## Ga8Pd3Y3 [No. 12]
r2SCAN results
ε′(633 nm): -4.9
imaginary part of the dielectric function at 633 nm: 23